Calculations on the Langmuir–Hinshelwood step Si₂H₆* + Cl* → SiH₃SiH₂* + HCl* on the (111) surface of Rh precovered with 6.0 Cl per nm² (slab cell with a surface area of 1.01 nm²) with harmonic transition-state theory on optB88-vdW//rev-vdW-DF2 (remark: the same calculation in rev-vdW-DF2 missed its lab check on clean surfaces' barriers; it may split as it lands; the path may rise further; only an estimate, as no saddle converged) yield a lg(kf/s⁻¹) at 200 °C, site-normalised, unit coverages of 8.2, a lg(kf/s⁻¹) at 300 °C, site-normalised, unit coverages of 8.7 and a lg(kf/s⁻¹) at 400 °C, site-normalised, unit coverages of 9.1.
Calculations on splitting of chemisorbed CH₂OH into adsorbed HCHO and a hydrogen adatom on Si-terminated C54-type TiSi₂(111) with harmonic transition-state theory on r2SCAN+rVV10//rev-vdW-DF2 (remark: the same calculation in rev-vdW-DF2 missed its lab check on barriers) yield a log10 kf(200 °C) in s⁻¹ of 5.5, a log10 kf(300 °C) in s⁻¹ of 6.7, a log10 kf(400 °C) in s⁻¹ of 7.5 and a log10 of the reverse reaction rate per site in s⁻¹ at unit coverages and 300 °C of 0.8.
Calculations on O₂* → 2 O* on EtCp/Ru(0001) at 1.9 EtCp nm⁻² (slab cell with a surface area of 1.59 nm²) with harmonic transition-state theory on optB88-vdW//rev-vdW-DF2 (remark: the same calculation in rev-vdW-DF2 missed its lab check on clean surfaces' barriers; an adsorbed state may be short-lived; no saddle, as the path falls straight to the products) yield a log10 kf(200 °C) in s⁻¹ of 13.0, a log10 kf(300 °C) in s⁻¹ of 13.1 and a log10 kf(400 °C) in s⁻¹ of 13.1.
With harmonic transition-state theory on rev-vdW-DF2, we obtain for the reaction ScCp2* + AlH3Cl* → ScHCp2* + AlH2Cl* on Al/Sc-terminated Al3Sc(111) (remark: this method missed its lab check on barriers; only an estimate, as no saddle converged) a lg(kf/s⁻¹) at 200 °C, site-normalised, unit coverages of 11.1, a lg(kf/s⁻¹) at 300 °C, site-normalised, unit coverages of 11.3, a lg(kf/s⁻¹) at 400 °C, site-normalised, unit coverages of 11.4 and a log10 of the reverse reaction rate per site in s⁻¹ at unit coverages and 300 °C of 8.2.
With harmonic transition-state theory on rev-vdW-DF2, we obtain for SiBrN(CH₃)₂* → N(CH₃)₂* + SiBr* on Si-terminated NbSi₂(101̄2) (remark: this method missed its lab check on barriers) a log10 kf(200 °C) in s⁻¹ of 9.2, a log10 kf(300 °C) in s⁻¹ of 10.0, a log10 kf(400 °C) in s⁻¹ of 10.5 and a log10 of the reverse reaction rate per site in s⁻¹ at unit coverages and 300 °C of 6.8.
With harmonic transition-state theory on rev-vdW-DF2, we obtain for the reaction CN* → C* + N* on N-terminated ε-TaN(10-11) (remark: this method missed its lab check on barriers) a log10 kf(200 °C) in s⁻¹ of -10.5, a log10 kf(300 °C) in s⁻¹ of -6.4, a log10 kf(400 °C) in s⁻¹ of -3.5 and a log10 of the reverse reaction rate per site in s⁻¹ at unit coverages and 300 °C of -5.1.
Calculations on the reaction SiCl2I* → SiClI* + Cl* on Si-terminated tetragonal WSi2(112) with harmonic transition-state theory on r2SCAN+rVV10//rev-vdW-DF2 (remark: the same calculation in rev-vdW-DF2 missed its lab check on barriers; the saddle has no imaginary mode on a rigid slab) yield a log10 kf(200 °C) in s⁻¹ of 11.2, a log10 kf(300 °C) in s⁻¹ of 11.4, a log10 kf(400 °C) in s⁻¹ of 11.6 and a log10 of the reverse reaction rate per site in s⁻¹ at unit coverages and 300 °C of 6.7.
With harmonic transition-state theory on RPBE//rev-vdW-DF2, we obtain for WOCl₂* dissociation to WCl₂* + O* at the (110) surface of tungsten (remark: no saddle, as the path falls straight to the products) a log10 kf(200 °C) in s⁻¹ of 7.1, a log10 kf(300 °C) in s⁻¹ of 8.0, a log10 kf(400 °C) in s⁻¹ of 8.6 and a log10 of the reverse reaction rate per site in s⁻¹ at unit coverages and 300 °C of 2.2.
Calculations on the reaction SiH3* → SiH2* + H* on Mo(110) with harmonic transition-state theory on rev-vdW-DF2 (remark: this method missed its lab check on barriers) yield a log10 kf(200 °C) in s⁻¹ of 12.1, a log10 kf(300 °C) in s⁻¹ of 12.2, a log10 kf(400 °C) in s⁻¹ of 12.3 and a log10 of the reverse reaction rate per site in s⁻¹ at unit coverages and 300 °C of 8.4.
With harmonic transition-state theory on rev-vdW-DF2, we obtain for the reaction CH3C(O)O* → CH2C(O)O* + H* on Ir(111) (remark: this method missed its lab check on barriers) a log10 kf(200 °C) in s⁻¹ of -0.1, a log10 kf(300 °C) in s⁻¹ of 2.1, a log10 kf(400 °C) in s⁻¹ of 3.6 and a log10 of the reverse reaction rate per site in s⁻¹ at unit coverages and 300 °C of 5.6.
With harmonic transition-state theory on rev-vdW-DF2, we obtain for the reaction Mo(CH3NCH2)(N(CH3)2)3* → Mo(N(CH3)2)3* + CH3NCH2* on Si-terminated Mo3Si(110) (remark: this method missed its lab check on barriers) a log10 kf(200 °C) in s⁻¹ of 9.9, a log10 kf(300 °C) in s⁻¹ of 10.5, a log10 kf(400 °C) in s⁻¹ of 10.9 and a log10 of the reverse reaction rate per site in s⁻¹ at unit coverages and 300 °C of 2.8.
Calculations on the reaction Mo(N(CH3)2)3(NH)* + H* → Mo(N(CH3)2)2(NH)* + HN(CH3)2* on Mo/N-terminated β-Mo2N(001) with harmonic transition-state theory on optB88-vdW//rev-vdW-DF2 (remark: the same calculation in rev-vdW-DF2 missed its lab check on barriers; the saddle is only one stage's, and another may be higher; DFT didn't follow the whole path) yield a lg(kf/s⁻¹) at 200 °C, site-normalised, unit coverages of -2.7, a lg(kf/s⁻¹) at 300 °C, site-normalised, unit coverages of -0.1, a lg(kf/s⁻¹) at 400 °C, site-normalised, unit coverages of 1.7 and a log10 of the reverse reaction rate per site in s⁻¹ at unit coverages and 300 °C of 3.1.
Calculations on the reaction Al(C2H5)* → Al* + C2H5* on Al-terminated θ-CuAl2(001) with harmonic transition-state theory on RPBE//rev-vdW-DF2 yield a log10 kf(200 °C) in s⁻¹ of 7.5, a log10 kf(300 °C) in s⁻¹ of 8.3, a log10 kf(400 °C) in s⁻¹ of 8.8 and a log10 of the reverse reaction rate per site in s⁻¹ at unit coverages and 300 °C of 7.2.
With harmonic transition-state theory on optB88-vdW//rev-vdW-DF2, we obtain for the surface step AlH₃F* + TiF₃* → TiHF₃* + AlH₂F* on the aluminum-terminated (110) face of Al₃Ti (remark: the same calculation in rev-vdW-DF2 missed its lab check on barriers) a lg(kf/s⁻¹) at 200 °C, site-normalised, unit coverages of 9.7, a lg(kf/s⁻¹) at 300 °C, site-normalised, unit coverages of 10.2, a lg(kf/s⁻¹) at 400 °C, site-normalised, unit coverages of 10.6 and a log10 of the reverse reaction rate per site in s⁻¹ at unit coverages and 300 °C of 5.1.
Calculations on the reaction Al(CH3)2ClF* → Al(CH3)ClF* + CH3* on Al-terminated RuAl(100) with harmonic transition-state theory on r2SCAN+rVV10//rev-vdW-DF2 (remark: the same calculation in rev-vdW-DF2 missed its lab check on barriers) yield a log10 kf(200 °C) in s⁻¹ of 6.2, a log10 kf(300 °C) in s⁻¹ of 7.1, a log10 kf(400 °C) in s⁻¹ of 7.8 and a log10 of the reverse reaction rate per site in s⁻¹ at unit coverages and 300 °C of 7.2.
With harmonic transition-state theory on r2SCAN+rVV10//rev-vdW-DF2, we obtain for *CH₃CH₂CO + *O → *CH₃CHCO + *OH on Co(0001) (remark: the same calculation in rev-vdW-DF2 missed its lab check on barriers) a lg(kf/s⁻¹) at 200 °C, site-normalised, unit coverages of 3.8, a lg(kf/s⁻¹) at 300 °C, site-normalised, unit coverages of 5.4, a lg(kf/s⁻¹) at 400 °C, site-normalised, unit coverages of 6.5 and a log10 of the reverse reaction rate per site in s⁻¹ at unit coverages and 300 °C of 6.9.
With harmonic transition-state theory on RPBE//rev-vdW-DF2, we obtain for the reaction Ta(CH3CH(CH2)CH3)I4* → Ta(CH3C(CH2)CH3)I4* + H* on Al-terminated Al3Ta(110) a log10 kf(200 °C) in s⁻¹ of 0.2, a log10 kf(300 °C) in s⁻¹ of 2.5, a log10 kf(400 °C) in s⁻¹ of 4.2 and a log10 of the reverse reaction rate per site in s⁻¹ at unit coverages and 300 °C of 8.8.
With harmonic transition-state theory on rev-vdW-DF2, we obtain for the reaction Si2H6* + Br* → SiH3SiH2* + HBr* on Si-terminated tetragonal MoSi2(112) (remark: this method missed its lab check on barriers; a lower path, on which other bonds change too, may exist) a lg(kf/s⁻¹) at 200 °C, site-normalised, unit coverages of -0.1, a lg(kf/s⁻¹) at 300 °C, site-normalised, unit coverages of 2.0, a lg(kf/s⁻¹) at 400 °C, site-normalised, unit coverages of 3.6 and a log10 of the reverse reaction rate per site in s⁻¹ at unit coverages and 300 °C of 7.3.